Simulation summary

compound  functional  remark  barrier height from the adsorbed reactant to the transition state [eV]
elementary step CH3NCN* + * → CH3N* + CN* on Si-terminated CoSi2(111)  rev-vdW-DF2  this method missed its lab check  0.85